Computed values

formula & symmetry & method & remark & formation energy referenced to the I-42m phases of Cu₂MnGeSe₄ and Au₂MnGeSe₄ [meV atom⁻¹] \\
\hline
CuAuMnGeSe4 & I-4 & r2SCAN & doubtful: the cell and its end members may not have kept one structure & -0.907 \\